Relaxed structures from a DFT study of the reaction O-H* + AlH3(NMe3) → O-AlH2(NMe3)* + H2 (first ligand exchange) on α-cristobalite SiO2(101) with 4.9 single silanols per nm²

They can include metastable forms, forms that only their symmetry keeps from distorting, and reference structures, such as a clean host or a free molecule. Many lattices were held, and may come from another functional. Learned potentials proposed many of the starting structures, and made any amorphous part.

A slab (1 Al, 3 C, 28 H, 1 N, 64 O and 32 Si atoms), relaxed in r2SCAN+rVV10 with the first 40 atoms held:
129
Lattice="12.8567 0 0 -2.0524 12.6918 0 0 0 25" pbc="T T F"
H 7.08 2.814 6
H 3.353 5.987 6
H -0.375 9.16 6
H 8.755 12.333 6
H 1.73 0.184 6.474
H 10.859 3.357 6.474
H 7.132 6.53 6.474
H 3.405 9.703 6.474
O 5.86 1.102 7.332
O 2.133 4.275 7.332
O 11.262 7.448 7.332
O 7.535 10.621 7.332
Si 6.589 2.542 7.355
Si 2.862 5.715 7.355
Si -0.866 8.888 7.355
Si 8.264 12.061 7.355
Si 2.254 0.295 7.843
O 9.267 0.518 7.774
Si 11.383 3.467 7.843
O 5.539 3.691 7.774
Si 7.656 6.64 7.843
O 1.812 6.864 7.774
Si 3.929 9.813 7.843
O 10.941 10.037 7.774
O 0 2.816 7.898
O 9.129 5.989 7.898
O 5.402 9.162 7.898
O 1.675 12.335 7.898
Si 5.232 0.017 8.345
O 2.383 1.84 8.29
Si 1.505 3.19 8.345
O 11.512 5.013 8.29
Si 10.634 6.363 8.345
O 7.785 8.186 8.29
Si 6.907 9.536 8.345
O 4.058 11.358 8.29
O 7.806 2.577 8.414
O 4.078 5.75 8.414
O 0.351 8.923 8.414
O 9.481 12.096 8.414
Si 9.109 1.719 8.85
Si 10.777 11.238 8.849
O 10.407 2.678 8.865
Si 5.378 4.894 8.856
O 6.681 5.847 8.866
Si 1.649 8.065 8.854
O 2.954 9.02 8.865
O -0.772 12.19 8.865
O 5.233 0.627 9.848
O 1.537 3.854 9.808
O 10.635 7.011 9.825
O 6.966 10.166 9.821
O 8.94 1.127 10.345
O 10.549 10.661 10.336
O 5.197 4.333 10.365
O 1.44 7.498 10.351
O 0.109 2.159 11.207
Si 0.869 3.588 11.245
Si 4.613 0.41 11.323
O 9.195 5.379 11.276
Si 9.99 6.794 11.286
O 5.46 8.548 11.255
Si 6.293 9.938 11.26
O 1.787 11.684 11.371
O 5.297 11.181 11.534
O -0.168 4.776 11.583
O 8.987 8.002 11.649
O 3.617 1.631 11.679
Si 9.44 1.36 11.868
Si 5.68 4.554 11.898
Si 1.937 7.681 11.883
Si 11.082 10.864 11.851
O -0.32 10.187 12.002
O 10.91 0.755 12.133
O 3.416 7.059 12.064
O 9.535 2.932 12.215
O 7.144 3.92 12.153
O -1.61 12.431 12.214
O 5.797 6.116 12.288
O 2.058 9.236 12.304
O 5.804 0.425 12.431
Si 12.468 1.114 12.351
O 2.04 3.621 12.354
Si 8.697 4.303 12.38
O 11.173 6.783 12.389
Si 4.943 7.485 12.371
O 7.43 9.956 12.401
Si 1.184 10.596 12.417
Si -0.38 5.897 12.739
Si 5.092 12.249 12.724
O 8.391 0.589 12.836
Si 3.356 2.788 12.788
O 0.907 6.871 12.834
Si 8.774 9.137 12.798
O 10.038 10.139 12.844
O 4.636 3.777 12.869
O -0.145 1.797 13.813
O 8.895 4.895 13.881
O 5.198 8.097 13.856
O 1.153 11.171 13.927
H 5.002 9.032 14.011
H 9.795 5.146 14.135
O 4.927 11.391 14.097
H 0.763 1.746 14.152
O 2.952 2.137 14.212
O -0.728 5.16 14.151
H -0.396 4.263 14.272
O 8.608 8.501 14.275
H 1.896 11.649 14.314
H 6.597 2.061 14.381
H 7.756 8.089 14.457
H 4.314 11.758 14.767
H 3.508 2.071 15.011
H 7.595 3.373 15.06
C 6.711 2.749 15.22
H 5.828 3.385 15.281
H 3.214 12.487 15.541
H 8.072 0.517 15.562
C 8.09 1.168 16.436
H 8.963 1.826 16.366
H 4.068 1.932 16.522
N 6.851 1.983 16.485
Al 5.233 0.851 16.77
H 8.16 0.564 17.342
H 7.789 3.61 17.47
C 6.939 2.935 17.618
H 6.02 3.521 17.669
H 5.417 0.233 18.219
H 7.066 2.38 18.547

A slab (1 Al, 3 C, 28 H, 1 N, 64 O and 32 Si atoms), relaxed in r2SCAN+rVV10 with the first 40 atoms held:
129
Lattice="12.8567 0 0 -2.0524 12.6918 0 0 0 25" pbc="T T F"
H 7.08 2.814 6
H 3.353 5.987 6
H -0.375 9.16 6
H 8.755 12.333 6
H 1.73 0.184 6.474
H 10.859 3.357 6.474
H 7.132 6.53 6.474
H 3.405 9.703 6.474
O 5.86 1.102 7.332
O 2.133 4.275 7.332
O 11.262 7.448 7.332
O 7.535 10.621 7.332
Si 6.589 2.542 7.355
Si 2.862 5.715 7.355
Si -0.866 8.888 7.355
Si 8.264 12.061 7.355
Si 2.254 0.295 7.843
O 9.267 0.518 7.774
Si 11.383 3.467 7.843
O 5.539 3.691 7.774
Si 7.656 6.64 7.843
O 1.812 6.864 7.774
Si 3.929 9.813 7.843
O 10.941 10.037 7.774
O 0 2.816 7.898
O 9.129 5.989 7.898
O 5.402 9.162 7.898
O 1.675 12.335 7.898
Si 5.232 0.017 8.345
O 2.383 1.84 8.29
Si 1.505 3.19 8.345
O 11.512 5.013 8.29
Si 10.634 6.363 8.345
O 7.785 8.186 8.29
Si 6.907 9.536 8.345
O 4.058 11.358 8.29
O 7.806 2.577 8.414
O 4.078 5.75 8.414
O 0.351 8.923 8.414
O 9.481 12.096 8.414
Si 9.111 1.723 8.843
Si 10.774 11.236 8.848
O 10.409 2.68 8.867
Si 5.379 4.893 8.856
O 6.682 5.848 8.865
Si 1.65 8.065 8.857
O 2.955 9.02 8.865
O -0.774 12.186 8.868
O 5.246 0.634 9.84
O 1.542 3.829 9.824
O 10.674 7.005 9.821
O 6.912 10.183 9.828
O 8.948 1.137 10.342
O 10.497 10.65 10.324
O 5.208 4.322 10.361
O 1.461 7.488 10.355
O 0.169 2.101 11.236
O 9.245 5.299 11.209
O 5.532 8.452 11.228
Si 4.604 0.366 11.299
Si 0.907 3.543 11.275
Si 10.016 6.725 11.26
Si 6.298 9.874 11.283
O 1.801 11.631 11.287
O -0.147 4.717 11.626
O 8.979 7.906 11.615
O 3.603 1.571 11.679
O 5.25 11.039 11.71
Si 11.08 10.794 11.827
Si 9.481 1.343 11.855
Si 5.695 4.508 11.897
Si 1.948 7.673 11.892
O -0.313 10.133 11.872
O 10.942 0.727 12.108
O 7.177 3.901 12.13
O 3.429 7.06 12.096
O -1.615 12.348 12.239
O 9.559 2.898 12.269
O 5.805 6.065 12.312
O 2.059 9.224 12.314
O 5.817 0.4 12.39
Si 12.504 1.054 12.368
O 2.073 3.586 12.392
Si 8.726 4.279 12.361
O 11.176 6.732 12.386
Si 4.966 7.443 12.376
O 7.477 9.918 12.386
Si 1.165 10.578 12.367
Si 5.098 12.267 12.734
O 8.432 0.539 12.799
Si 3.378 2.719 12.807
O 4.672 3.698 12.849
Si -0.364 5.865 12.75
O 0.917 6.845 12.829
Si 8.784 9.039 12.758
O 10.071 10.013 12.827
O -0.126 1.716 13.837
O 8.964 4.966 13.823
O 5.14 8.177 13.821
O 1.101 11.246 13.818
H 9.884 4.953 14.131
H 0.776 1.653 14.19
H 7.142 1.99 14.154
O -0.743 5.169 14.176
H 6.03 8.17 14.199
O 8.428 8.337 14.181
O 3.011 2.097 14.251
H 8.787 7.456 14.341
H 4.647 10.727 14.289
O 4.919 11.666 14.285
H -0.301 4.34 14.394
H 1.827 11.072 14.488
H 3.604 1.449 14.699
C 6.846 2.325 15.146
H 5.794 2.608 15.124
H 8.833 0.578 15.247
H 2.922 10.824 15.337
H 7.45 3.204 15.406
H 4.581 0.59 15.578
Al 3.713 12.206 15.87
N 7.041 1.25 16.137
C 8.468 0.888 16.225
H 9.06 1.744 16.573
H 8.579 0.063 16.931
H 4.268 11.682 17.273
C 6.607 1.771 17.45
H 5.539 1.996 17.411
H 7.16 2.688 17.688
H 6.786 1.018 18.216

A slab (1 Al, 3 C, 28 H, 1 N, 64 O and 32 Si atoms), relaxed in r2SCAN+rVV10 with the first 40 atoms held:
129
Lattice="12.8567 0 0 -2.0524 12.6918 0 0 0 25" pbc="T T F"
H 7.08 2.814 6
H 3.353 5.987 6
H -0.375 9.16 6
H 8.755 12.333 6
H 1.73 0.184 6.474
H 10.859 3.357 6.474
H 7.132 6.53 6.474
H 3.405 9.703 6.474
O 5.86 1.102 7.332
O 2.133 4.275 7.332
O 11.262 7.448 7.332
O 7.535 10.621 7.332
Si 6.589 2.542 7.355
Si 2.862 5.715 7.355
Si -0.866 8.888 7.355
Si 8.264 12.061 7.355
Si 2.254 0.295 7.843
O 9.267 0.518 7.774
Si 11.383 3.467 7.843
O 5.539 3.691 7.774
Si 7.656 6.64 7.843
O 1.812 6.864 7.774
Si 3.929 9.813 7.843
O 10.941 10.037 7.774
O 0 2.816 7.898
O 9.129 5.989 7.898
O 5.402 9.162 7.898
O 1.675 12.335 7.898
Si 5.232 0.017 8.345
O 2.383 1.84 8.29
Si 1.505 3.19 8.345
O 11.512 5.013 8.29
Si 10.634 6.363 8.345
O 7.785 8.186 8.29
Si 6.907 9.536 8.345
O 4.058 11.358 8.29
O 7.806 2.577 8.414
O 4.078 5.75 8.414
O 0.351 8.923 8.414
O 9.481 12.096 8.414
Si 9.109 1.721 8.843
Si 10.775 11.237 8.848
O 10.408 2.68 8.865
Si 5.38 4.892 8.852
O 6.681 5.849 8.865
Si 1.65 8.065 8.858
O 2.954 9.02 8.866
O -0.773 12.187 8.868
O 5.247 0.638 9.835
O 1.553 3.83 9.825
O 10.676 7.013 9.818
O 6.894 10.171 9.833
O 8.94 1.133 10.335
O 5.211 4.297 10.346
O 10.514 10.662 10.331
O 1.459 7.493 10.358
O 0.164 2.111 11.227
O 9.217 5.34 11.209
Si 4.641 0.386 11.307
Si 0.906 3.549 11.27
Si 10.01 6.753 11.256
O 5.512 8.518 11.329
Si 6.288 9.939 11.312
O 1.848 11.643 11.341
O -0.145 4.726 11.614
O 8.991 7.948 11.607
O 3.6 1.575 11.66
O 5.287 11.141 11.71
Si 9.467 1.361 11.845
Si 11.088 10.818 11.836
Si 5.705 4.512 11.874
Si 1.951 7.667 11.896
O -0.301 10.161 11.895
O 10.931 0.731 12.083
O 7.18 3.894 12.129
O 3.425 7.042 12.093
O 9.593 2.931 12.207
O 5.817 6.073 12.247
O -1.613 12.374 12.249
Si 8.729 4.287 12.342
O 2.055 9.218 12.328
O 5.828 0.464 12.401
Si 12.482 1.068 12.353
O 2.064 3.581 12.402
O 11.172 6.74 12.382
Si 4.958 7.438 12.409
O 7.497 9.97 12.386
Si 1.183 10.579 12.376
Si -0.371 5.869 12.742
O 8.423 0.626 12.825
Si 3.389 2.729 12.776
O 4.672 3.717 12.836
O 0.911 6.845 12.833
Si 8.788 9.076 12.755
O 10.086 10.038 12.839
Si 5.099 12.301 12.827
O -0.173 1.748 13.825
O 8.963 4.941 13.823
O 5.078 8.016 13.917
O 1.041 11.208 13.856
H 9.89 4.96 14.111
H 0.721 1.675 14.191
O 3.063 2.09 14.238
H 6.945 2.126 14.215
O -0.749 5.153 14.161
H 5.951 8.289 14.227
O 8.444 8.365 14.177
H -0.357 4.288 14.327
H 8.744 7.458 14.302
O 4.913 11.761 14.311
H 1.782 11.577 14.358
H 3.598 1.348 14.561
H 8.821 0.934 15.236
C 6.634 2.429 15.215
H 5.555 2.582 15.225
H 3.173 9.212 15.274
H 4.639 0.018 15.444
H 7.136 3.37 15.467
H 2.514 9.427 15.553
Al 4.127 12.28 15.76
C 8.471 1.216 16.229
N 6.996 1.378 16.198
H 8.942 2.157 16.531
H 8.729 0.432 16.943
H 4.421 11.451 17.077
C 6.515 1.785 17.536
H 5.427 1.876 17.514
H 6.951 2.75 17.814
H 6.797 1.027 18.268

A slab (1 Al, 3 C, 28 H, 1 N, 64 O and 32 Si atoms), relaxed in r2SCAN+rVV10 with the first 40 atoms held:
129
Lattice="12.8567 0 0 -2.0524 12.6918 0 0 0 25" pbc="T T F"
H 7.08 2.814 6
H 3.353 5.987 6
H -0.375 9.16 6
H 8.755 12.333 6
H 1.73 0.184 6.474
H 10.859 3.357 6.474
H 7.132 6.53 6.474
H 3.405 9.703 6.474
O 5.86 1.102 7.332
O 2.133 4.275 7.332
O 11.262 7.448 7.332
O 7.535 10.621 7.332
Si 6.589 2.542 7.355
Si 2.862 5.715 7.355
Si -0.866 8.888 7.355
Si 8.264 12.061 7.355
Si 2.254 0.295 7.843
O 9.267 0.518 7.774
Si 11.383 3.467 7.843
O 5.539 3.691 7.774
Si 7.656 6.64 7.843
O 1.812 6.864 7.774
Si 3.929 9.813 7.843
O 10.941 10.037 7.774
O 0 2.816 7.898
O 9.129 5.989 7.898
O 5.402 9.162 7.898
O 1.675 12.335 7.898
Si 5.232 0.017 8.345
O 2.383 1.84 8.29
Si 1.505 3.19 8.345
O 11.512 5.013 8.29
Si 10.634 6.363 8.345
O 7.785 8.186 8.29
Si 6.907 9.536 8.345
O 4.058 11.358 8.29
O 7.806 2.577 8.414
O 4.078 5.75 8.414
O 0.351 8.923 8.414
O 9.481 12.096 8.414
Si 9.105 1.717 8.851
O 10.406 2.674 8.865
Si 5.38 4.893 8.852
O 6.68 5.85 8.867
Si 1.65 8.067 8.856
O 2.956 9.019 8.866
Si 10.78 11.24 8.851
O -0.772 12.193 8.865
O 5.265 0.659 9.821
O 1.539 3.829 9.826
O 10.634 7.009 9.824
O 6.921 10.164 9.829
O 8.909 1.116 10.338
O 10.579 10.675 10.349
O 5.197 4.318 10.353
O 1.443 7.519 10.363
O 0.068 2.161 11.217
O 1.779 11.674 11.25
Si 4.599 0.409 11.261
Si 0.864 3.572 11.264
O 9.187 5.373 11.273
Si 9.98 6.79 11.281
O 5.454 8.547 11.304
Si 6.271 9.949 11.286
O 3.553 1.602 11.569
O -0.146 4.784 11.6
O 8.979 8.003 11.635
O 5.265 11.174 11.603
Si 9.405 1.344 11.864
Si 5.667 4.522 11.888
Si 1.929 7.696 11.899
Si 11.087 10.878 11.873
O 10.874 0.722 12.101
O 3.402 7.068 12.095
O -0.299 10.248 12.068
O 9.526 2.918 12.193
O 7.137 3.911 12.153
O 5.768 6.083 12.289
O 2.06 9.253 12.331
O -1.631 12.446 12.26
O 5.76 0.457 12.386
Si 12.415 1.117 12.353
O 2.016 3.558 12.402
Si 8.692 4.289 12.374
O 11.166 6.785 12.379
Si 4.938 7.462 12.397
O 7.436 9.966 12.401
Si 1.235 10.639 12.381
Si 3.35 2.703 12.741
Si -0.388 5.906 12.746
O 8.36 0.589 12.844
O 4.61 3.723 12.826
O 0.89 6.894 12.846
Si 8.771 9.131 12.794
O 10.047 10.12 12.844
Si 5.032 12.289 12.758
O -0.246 1.816 13.817
O 8.908 4.873 13.875
O 5.223 8.02 13.901
O 1.505 11.289 13.852
H 1.22 12.2 14.015
O 3.133 1.861 14.112
H 9.813 5.107 14.132
H 4.979 8.929 14.113
H 0.627 1.704 14.215
O -0.755 5.177 14.155
O 4.787 11.559 14.192
H -0.437 4.275 14.285
O 8.601 8.476 14.261
H 7.73 8.115 14.462
H 3.861 11.522 14.465
H 5.946 2.446 14.622
H 7.669 2.834 14.846
H 3.355 2.287 14.987
H 5.269 4.735 15.075
H 6.993 5.179 15.209
C 6.751 2.523 15.353
H 6.907 1.552 15.828
C 6.112 4.836 15.759
H 3.649 2.968 16.202
N 6.386 3.519 16.389
H 5.853 5.555 16.538
H 8.409 3.986 16.809
C 7.511 3.657 17.342
Al 4.76 2.908 17.391
H 5.141 1.423 17.834
H 7.701 2.693 17.816
H 7.248 4.389 18.107
H 4.551 4.053 18.479

A slab (1 Al, 3 C, 28 H, 1 N, 64 O and 32 Si atoms), relaxed in r2SCAN+rVV10 with the first 40 atoms held:
129
Lattice="12.8567 0 0 -2.0524 12.6918 0 0 0 25" pbc="T T F"
H 7.08 2.814 6
H 3.353 5.987 6
H -0.375 9.16 6
H 8.755 12.333 6
H 1.73 0.184 6.474
H 10.859 3.357 6.474
H 7.132 6.53 6.474
H 3.405 9.703 6.474
O 5.86 1.102 7.332
O 2.133 4.275 7.332
O 11.262 7.448 7.332
O 7.535 10.621 7.332
Si 6.589 2.542 7.355
Si 2.862 5.715 7.355
Si -0.866 8.888 7.355
Si 8.264 12.061 7.355
Si 2.254 0.295 7.843
O 9.267 0.518 7.774
Si 11.383 3.467 7.843
O 5.539 3.691 7.774
Si 7.656 6.64 7.843
O 1.812 6.864 7.774
Si 3.929 9.813 7.843
O 10.941 10.037 7.774
O 0 2.816 7.898
O 9.129 5.989 7.898
O 5.402 9.162 7.898
O 1.675 12.335 7.898
Si 5.232 0.017 8.345
O 2.383 1.84 8.29
Si 1.505 3.19 8.345
O 11.512 5.013 8.29
Si 10.634 6.363 8.345
O 7.785 8.186 8.29
Si 6.907 9.536 8.345
O 4.058 11.358 8.29
O 7.806 2.577 8.414
O 4.078 5.75 8.414
O 0.351 8.923 8.414
O 9.481 12.096 8.414
Si 9.104 1.72 8.855
O 10.409 2.673 8.866
Si 5.376 4.893 8.851
O 6.682 5.845 8.867
Si 1.651 8.068 8.852
O 2.956 9.021 8.865
Si 10.779 11.238 8.854
O -0.773 12.191 8.866
O 5.277 0.655 9.821
O 1.518 3.816 9.834
O 10.687 6.984 9.831
O 6.928 10.162 9.83
O 8.893 1.162 10.358
O 5.15 4.336 10.352
O 1.454 7.518 10.356
O 10.569 10.666 10.35
O 9.197 5.337 11.245
O 1.754 11.677 11.225
Si 4.596 0.399 11.254
O 0.084 2.137 11.256
Si 0.866 3.558 11.287
Si 10.023 6.736 11.275
O 5.481 8.503 11.278
Si 6.28 9.915 11.282
O 3.569 1.606 11.557
O -0.144 4.765 11.644
O 9.015 7.958 11.586
O 5.265 11.125 11.619
Si 9.381 1.347 11.893
Si 5.652 4.509 11.879
Si 1.94 7.713 11.889
Si 11.075 10.848 11.879
O 10.852 0.72 12.089
O 7.124 3.877 12.054
O 3.408 7.072 12.094
O -0.303 10.231 12.06
O 9.483 2.906 12.317
O 5.772 6.062 12.321
O 2.081 9.272 12.307
O -1.672 12.411 12.285
O 5.75 0.413 12.387
Si 12.392 1.095 12.378
O 2.034 3.544 12.407
Si 8.657 4.293 12.362
O 11.156 6.705 12.424
Si 4.948 7.448 12.394
O 7.45 9.916 12.397
Si 1.228 10.642 12.366
Si 3.362 2.686 12.747
O 8.345 0.55 12.85
O 4.625 3.703 12.842
Si -0.341 5.896 12.799
O 0.889 6.942 12.833
Si 8.778 9.058 12.753
O 10.051 10.048 12.844
Si 5.02 12.247 12.763
O 8.856 4.922 13.85
O 1.49 11.297 13.833
O 12.521 1.767 13.853
O 5.236 8.05 13.883
H 8.904 5.88 13.966
H 1.203 12.209 13.995
O 3.147 1.818 14.099
H 4.924 8.942 14.085
H 0.552 1.846 14.222
O 8.543 8.27 14.159
O 4.779 11.511 14.195
O -0.434 5.235 14.269
H 11.921 4.418 14.357
H 7.625 8.267 14.462
H 3.862 11.516 14.501
H 6.035 2.297 14.554
H 7.736 2.791 14.739
H 3.409 2.166 14.996
H 5.265 4.484 15.239
C 6.871 2.362 15.252
H 6.954 5.033 15.4
H 7.121 1.365 15.615
C 6.111 4.571 15.922
H 3.766 2.63 16.291
N 6.493 3.219 16.401
H 8.503 3.774 16.778
H 5.819 5.181 16.778
C 7.654 3.334 17.313
Al 4.946 2.401 17.384
H 5.386 0.876 17.546
H 7.926 2.341 17.674
H 7.383 3.963 18.162
H 4.79 3.343 18.659

A slab (1 Al, 3 C, 28 H, 1 N, 64 O and 32 Si atoms), relaxed in r2SCAN+rVV10 with the first 40 atoms held:
129
Lattice="12.8567 0 0 -2.0524 12.6918 0 0 0 25" pbc="T T F"
H 7.08 2.814 6
H 3.353 5.987 6
H -0.375 9.16 6
H 8.755 12.333 6
H 1.73 0.184 6.474
H 10.859 3.357 6.474
H 7.132 6.53 6.474
H 3.405 9.703 6.474
O 5.86 1.102 7.332
O 2.133 4.275 7.332
O 11.262 7.448 7.332
O 7.535 10.621 7.332
Si 6.589 2.542 7.355
Si 2.862 5.715 7.355
Si -0.866 8.888 7.355
Si 8.264 12.061 7.355
Si 2.254 0.295 7.843
O 9.267 0.518 7.774
Si 11.383 3.467 7.843
O 5.539 3.691 7.774
Si 7.656 6.64 7.843
O 1.812 6.864 7.774
Si 3.929 9.813 7.843
O 10.941 10.037 7.774
O 0 2.816 7.898
O 9.129 5.989 7.898
O 5.402 9.162 7.898
O 1.675 12.335 7.898
Si 5.232 0.017 8.345
O 2.383 1.84 8.29
Si 1.505 3.19 8.345
O 11.512 5.013 8.29
Si 10.634 6.363 8.345
O 7.785 8.186 8.29
Si 6.907 9.536 8.345
O 4.058 11.358 8.29
O 7.806 2.577 8.414
O 4.078 5.75 8.414
O 0.351 8.923 8.414
O 9.481 12.096 8.414
Si 9.105 1.717 8.851
O 10.407 2.675 8.866
Si 5.38 4.893 8.852
O 6.68 5.85 8.867
Si 1.65 8.067 8.855
O 2.956 9.019 8.867
Si 10.781 11.24 8.85
O -0.772 12.194 8.865
O 5.266 0.66 9.82
O 1.539 3.83 9.825
O 10.633 7.008 9.824
O 6.92 10.166 9.829
O 8.912 1.116 10.339
O 10.581 10.675 10.349
O 5.198 4.317 10.353
O 1.44 7.52 10.362
O 0.065 2.165 11.217
O 1.779 11.675 11.249
Si 4.599 0.41 11.26
Si 0.864 3.575 11.263
O 9.185 5.377 11.279
Si 9.981 6.791 11.283
O 5.458 8.546 11.304
Si 6.273 9.95 11.287
O 3.554 1.604 11.568
O -0.146 4.787 11.601
O 8.983 8.008 11.635
O 5.265 11.173 11.609
Si 9.406 1.346 11.865
Si 5.666 4.521 11.889
Si 1.93 7.697 11.897
Si 11.088 10.881 11.873
O 10.875 0.725 12.107
O 3.402 7.069 12.088
O -0.298 10.25 12.072
O 9.526 2.92 12.193
O 7.136 3.909 12.156
O 5.767 6.082 12.29
O 2.062 9.253 12.33
O -1.628 12.45 12.255
O 5.76 0.458 12.385
Si 12.416 1.119 12.354
O 2.015 3.56 12.402
Si 8.691 4.29 12.377
O 11.168 6.788 12.38
Si 4.938 7.462 12.394
O 7.439 9.968 12.402
Si 1.237 10.64 12.381
Si 3.35 2.703 12.74
Si -0.385 5.91 12.747
O 8.36 0.592 12.846
O 4.61 3.722 12.828
O 0.894 6.896 12.847
Si 8.775 9.135 12.794
O 10.048 10.128 12.845
Si 5.032 12.292 12.76
O -0.239 1.814 13.818
O 8.906 4.87 13.88
O 5.218 8.017 13.9
O 1.509 11.289 13.851
H 1.224 12.199 14.016
O 3.129 1.86 14.111
H 9.811 5.105 14.134
H 4.984 8.929 14.109
H 0.641 1.71 14.203
O -0.751 5.182 14.157
O 4.788 11.569 14.197
H -0.429 4.281 14.287
O 8.61 8.479 14.261
H 7.75 8.088 14.452
H 3.86 11.515 14.46
H 5.943 2.472 14.613
H 7.665 2.821 14.896
H 3.329 2.304 14.982
H 5.32 4.769 15.106
H 7.05 5.157 15.317
C 6.728 2.511 15.369
H 6.852 1.525 15.817
C 6.139 4.826 15.824
H 3.587 3.049 16.167
N 6.352 3.484 16.424
H 5.872 5.53 16.614
H 8.372 3.883 16.928
Al 4.682 2.888 17.361
C 7.448 3.559 17.418
H 4.998 1.369 17.732
H 7.596 2.574 17.863
H 7.175 4.27 18.199
H 4.499 3.979 18.507

A slab (1 Al, 3 C, 28 H, 1 N, 64 O and 32 Si atoms), relaxed in r2SCAN+rVV10 with the first 40 atoms held:
129
Lattice="12.8567 0 0 -2.0524 12.6918 0 0 0 25" pbc="T T F"
H 7.08 2.814 6
H 3.353 5.987 6
H -0.375 9.16 6
H 8.755 12.333 6
H 1.73 0.184 6.474
H 10.859 3.357 6.474
H 7.132 6.53 6.474
H 3.405 9.703 6.474
O 5.86 1.102 7.332
O 2.133 4.275 7.332
O 11.262 7.448 7.332
O 7.535 10.621 7.332
Si 6.589 2.542 7.355
Si 2.862 5.715 7.355
Si -0.866 8.888 7.355
Si 8.264 12.061 7.355
Si 2.254 0.294 7.843
O 9.266 0.518 7.774
Si 11.383 3.467 7.843
O 5.539 3.691 7.774
Si 7.656 6.64 7.843
O 1.812 6.864 7.774
Si 3.929 9.813 7.843
O 10.942 10.037 7.774
O 0 2.816 7.898
O 9.129 5.989 7.898
O 5.402 9.162 7.898
O 1.675 12.335 7.898
Si 5.232 0.017 8.345
O 2.383 1.84 8.29
Si 1.505 3.19 8.345
O 11.512 5.013 8.29
Si 10.634 6.363 8.345
O 7.785 8.186 8.29
Si 6.907 9.536 8.345
O 4.058 11.358 8.29
O 7.806 2.577 8.414
O 4.078 5.75 8.414
O 0.351 8.923 8.414
O 9.48 12.096 8.414
Si 10.776 11.239 8.84
Si 9.108 1.718 8.85
O 10.408 2.678 8.865
Si 5.377 4.891 8.855
O 6.681 5.847 8.867
Si 1.652 8.068 8.858
O 2.956 9.02 8.866
O -0.773 12.19 8.869
O 5.274 0.632 9.838
O 1.542 3.848 9.817
O 10.641 6.998 9.83
O 6.917 10.174 9.827
O 8.952 1.116 10.342
O 5.179 4.308 10.349
O 10.53 10.643 10.316
O 1.455 7.528 10.37
O 0.096 2.178 11.216
Si 4.64 0.383 11.298
Si 0.88 3.596 11.26
O 9.193 5.364 11.29
Si 9.986 6.773 11.287
O 5.485 8.504 11.261
Si 6.265 9.924 11.279
O 1.809 11.656 11.294
O 3.612 1.59 11.616
O -0.136 4.797 11.612
O 8.986 7.991 11.633
O 5.253 11.133 11.634
Si 11.076 10.856 11.818
Si 9.443 1.36 11.866
Si 5.675 4.505 11.881
Si 1.939 7.715 11.908
O -0.327 10.179 11.967
O 10.914 0.743 12.144
O 7.143 3.876 12.098
O 3.409 7.088 12.115
O 9.557 2.93 12.2
O -1.604 12.425 12.163
Si 12.473 1.106 12.334
O 5.786 6.07 12.259
O 5.796 0.405 12.431
O 2.042 3.586 12.385
Si 8.68 4.277 12.385
O 11.166 6.787 12.395
Si 4.956 7.45 12.382
O 2.045 9.268 12.352
O 7.433 9.941 12.396
Si 1.171 10.629 12.373
Si 3.363 2.723 12.745
O 8.401 0.595 12.832
O 4.63 3.722 12.841
Si -0.377 5.923 12.756
Si 8.776 9.123 12.773
O 10.037 10.141 12.826
Si 5.095 12.267 12.788
O 0.897 6.912 12.851
O -0.103 1.727 13.821
O 1.215 11.377 13.818
O 8.827 4.853 13.889
O 5.133 8.106 13.86
H 0.836 1.744 14.074
O 2.987 2.002 14.162
H 9.716 5.07 14.198
O -0.726 5.211 14.178
H 6.026 8.11 14.227
O 8.522 8.476 14.235
H 3.413 1.153 14.337
O 5.022 11.609 14.266
H -0.312 4.362 14.364
H 4.535 10.784 14.359
H 0.435 11.261 14.394
H 9.023 12.172 14.484
H 9.227 8.61 14.902
H 8.055 10.808 15.093
H -1.088 11.325 15.128
C 8.432 11.805 15.322
H 7.581 12.474 15.487
H 10.318 9.168 15.913
H 12.284 0.868 16.05
Al 10.926 10.608 16.307
N 9.281 11.745 16.538
C 11.759 0.427 16.898
H 10.88 1.038 17.13
H 8.193 10.153 17.392
C 8.489 11.171 17.65
H 12.418 0.384 17.767
H -1.277 10.698 17.759
H 7.592 11.776 17.819
H 9.098 11.152 18.555
